DFT results

compound & symmetry & method & result \\
\hline
orthorhombic LaIrSb$_{2}$ & Cmmm & r2SCAN+rVV10 & nearest-neighbour Ir–Sb distance 2.66 Å; nearest-neighbour La–Ir distance 2.93 Å \\
FePdAs & P21/m & DFT-r2SCAN & K$_{0}$ 128 GPa \\